Simulation summary

slab model of the monoclinic Hf0.5Zr0.5O2 (001) surface (P21/c, free-standing, 6 cation layers), layered Hf/Zr ordering, 1 adsorbed H2O per face, 27 Å² surface cell by r2SCAN on r2SCAN+rVV10 geometries (remark: not checked against measurements) → E − E_ref (ref.: bulk monoclinic P21/c with isolated H2O at 0 K) 121.6 meV per cation, relative energy of the parent bulk polymorph, referenced to bulk monoclinic P21/c 0.3 meV per cation
slab model of the monoclinic HfO2 (-111) surface (P21/c, free-standing, 5 cation layers), double-sided H2O adsorption, 2 per side per 44 Å² cell by r2SCAN+rVV10 (remark: not checked against measurements) → E − E_ref (ref.: bulk monoclinic P21/c with isolated H2O at 0 K) 95.8 meV per cation